Calculations on HgRb2GeSe4 [I-42m] with WC yield a ΔE_f of -0.69 eV per atom.
With MACE-MPA-0 (machine-learned potential), we obtain for ScAgO [P4/nmm] a ΔE_f of -2.02 eV per atom.